Computed values

1. H interstitial in low-density amorphous InGaZnO4 (4.75 g/cm³), 168-atom supercell, sample 5: HISS (remark: a learned potential made the glass; not checked against measurements) Ec − E(+1/-1) between the ground-state sites of the two charge states (q = -1: hydride only) -0.13 eV, energy of the conduction band minimum relative to the (+1/-1) transition level, between each charge state's most favourable site -0.07 eV